First-principles data

pristine tungsten (110) substrate, surface W atom (bonded to 10 W, and to Mo of the adsorbate; level with the adsorbate-free surface's top heavy atom; one of 2 alike) beside the adsorbed product of the step MoCl3* → MoCl2* + Cl* (earlier: MoCl5 dissociates at its bond to Cl, then the fragment gives Cl to the face), surface concentration Γ = 0.88 nm⁻²
functional: PBEsol ΔSCF on r2SCAN+rVV10 geometries
remark: its lab check passed, but had no case like this; one Cl had left the Mo atom beforehand, which the equation doesn't show; the product may have lower forms
tungsten 4f7/2 electron binding energy below the Fermi level after calibration against a single experimental peak: 31.05 eV
W 4f7/2 core-level shift with respect to the substrate line: -0.34 eV